| Compound | Case | Method | Remark | d33,f with in-plane substrate clamping, along c [pm/V] |
|---|---|---|---|---|
| Si,Ti-codoped polar orthorhombic HfO2 (Pca2₁) with 6.25% Si and 6.25% Ti on the cation sites | no applied stress, random alloy modelled by one Hf28Si2Ti2O64 SQS, single-domain, axis convention: 1 the longest axis, 3 parallel to P on the fluorite-referenced branch | LDA | not checked against measurements; the polar phase is strongly distorted | -6.89 |